| compound | system | functional | remark | result |
|---|---|---|---|---|
| aqueous-phase F⁻ attack that cleaves the Si–N bond of the SiN_x model cluster Si(OH)3-NH2 | 3 extra explicit H2O, [etchant] = 1 M, associative alternative to the lowest pathway found | ωB97M-V/SMD//B3LYP-D4 | this method missed its lab check; ωB97M-V's Si-N barriers are far below those from measured etch rates | overall free-energy barrier ΔG‡ (25 °C, largest climb from the reactants or any earlier minimum) 61.5 kJ mol⁻¹ |
| the aqueous cleavage of the Zn-O bond of Zn(OH)(H2O)2-OGa(OH)2(H2O) (a cluster model of an oxide of In, Ga, Zn or Sn, such as IGZO or ITO) by HCl | 3 further explicit waters, etchant at 1 mol/L, its parts already together, a path on which the metal first binds the new group | r²SCAN-D4/SMD//B3LYP-D4 | this method missed its lab check; the metal has fewer neighbors than in many solids, so may react far more easily than its film; the metal may hold too few waters; ωB97M-V's barriers on metals are below measured ones; forms with a further bridge, which can be much lower, were left out | overall free-energy barrier ΔG‡ (25 °C, largest climb from the reactants or any earlier minimum) 21.7 kJ mol⁻¹; log10 of the Eyring rate constant per bond (s⁻¹) at 25 °C and 1 M preassociated etchant 9.0 |